formula, system, method, remark, energy cost of releasing the etch product from the surface into the gas phase [eV]
(01-12) InF3, "reaction In(CH3)3* → In vacancy + In(CH3)3(g) at a top In atom (originally bonded to 6 F), 1.17 nm² slab cell", HSE06-D3(BJ)//r2SCAN+rVV10, not checked against measurements; a state may be metastable, 2.04
amorphous AlOF, "reaction AlCl* + 2 F* → Al vacancy + AlF2Cl(g) at a top Al atom (originally bonded to 4 F and 2 O), in a rebuilt form of the surface, 1.39 nm² cell", RPBE//r2SCAN+rVV10, not checked against measurements; one site of one small amorphous model, 2.80
α-AlF3(01-12) carrying one AlF3 adspecies, "reaction AlI2* + F* → AlFI2(g) at the added Al atom (originally bonded to 5 F), 1.92 nm² slab cell", rev-vdW-DF2//r2SCAN+rVV10, not checked against measurements; a state may be metastable, 2.48
(111) CaF2, "reaction Ca(CH3COO)* + F* → Ca vacancy + CaF(CH3COO)(g) at a top Ca atom (originally bonded to 7 F), 1.52 nm² slab cell", rev-vdW-DF2//r2SCAN+rVV10, not checked against measurements, 5.39
(100) surface of β-ZrF4, "reaction Zr(NH2)* + 3 F* → Zr vacancy + ZrF3(NH2)(g) at a top Zr atom (originally bonded to 6 F), 1.54 nm² slab cell", ωB97M-V//r2SCAN+rVV10, not checked against measurements, 3.87
GaF3 in the amorphous phase, "reaction Ga(CH3)2* + F* → Ga vacancy + GaF(CH3)2(g) at a top Ga atom (originally bonded to 5 F), 1.39 nm² slab cell", r2SCAN+rVV10, not checked against measurements; a state may be metastable; one site of one small amorphous model, 2.37
"chlorinated monoclinic HfO2(-111), with 9.2 Cl per nm²", "reaction Hf(N2H4)2* + 4 Cl* → Hf vacancy + HfCl4(N2H4)2(g) at a top Hf atom (originally bonded to 4 O and 3 Cl), 1.31 nm² cell", r2SCAN+rVV10, not checked against measurements; includes the strain of a crowded layer; may include a rearrangement of the surface, 2.30
β-ZrF4(100), "reaction Zr(NMe2)2* + 2 F* → Zr vacancy + ZrF2(NMe2)2(g) at a top Zr atom (originally bonded to 6 F), 1.54 nm² cell", ωB97M-V//r2SCAN+rVV10, not checked against measurements; a state may be metastable, 4.11
a-Al2O3 with an areal fluorine density of 7.2×10¹⁴ cm⁻², "reaction AlI* + 2 F* → Al vacancy + AlF2I(g) at a top Al atom (originally bonded to 2 O and 2 F), 1.11 nm² slab cell", HSE06-D3(BJ)//r2SCAN+rVV10, "not checked against measurements; one patch of a glass that a learned potential made; the surface is metastable, as it has a lower form", 3.28
(0001) LaF3, "reaction La(en)* + 3 F* → La vacancy + LaF3(en)(g) (en = ethylenediamine) at a top La atom (originally bonded to 9 F), 1.33 nm² slab cell", HSE06-D3(BJ)//r2SCAN+rVV10, not checked against measurements, 5.93
HfF4 in the amorphous phase, "reaction Hf(CH3)* + 3 F* → Hf vacancy + HfF3(CH3)(g) at a top Hf atom (originally bonded to 6 F), 1.39 nm² slab cell", RPBE//r2SCAN+rVV10, not checked against measurements; one site of one small amorphous model, 0.52
(100)-oriented δ-ZnCl2 surface, "reaction Zn(OCH3)2* → Zn vacancy + Zn(OCH3)2(g) at a top Zn atom (originally bonded to 4 Cl), 1.82 nm² slab cell", HSE06-D3(BJ)//r2SCAN+rVV10, not checked against measurements, 3.49